formula & symmetry & system & functional & remark & final-state energy for CH4 dissociation onto adjacent sites (r2SCAN) [eV] \\
\hline
tetragonal Ba3HfTi2N6 & P4/nmm & (001) facet & r²SCAN & on (001), C next to Ba, H to N & 0.42 \\
orthorhombic TaReBe & Cmcm & (021) facet & r²SCAN & on (021), C next to Ta, H to Re and Ta & -0.74 \\
orthorhombic CeNiIn2 & Cmcm & (021) facet & r²SCAN & on (021), C next to In, H to Ce and In & 0.35 \\
monoclinic Lu17HfZr7Al15C32 & Cm & (001) facet & r²SCAN & on the HfAl7 side of (001), C next to Hf, H to C & -0.38 \\
rhombohedral ScRhZrRuTe2 & R3m & (11-20) facet & r²SCAN & on (11−20), C next to Ru and Zr, H to Ru and Sc & -0.45 \\
rhombohedral ScAlO3 & R-3 & (01-12) facet & r²SCAN & on (01−12), C next to Sc, H to O & 0.51 \\
trigonal Nd2O3 & P-3m1 & (01-11) facet & r²SCAN & on (01−11), C next to Nd, H to O & 0.49 \\
rhombohedral GaNb4S8 & R3m & (11-20) facet & r²SCAN & on (11−20), nearest to Nb and S & 0.93 \\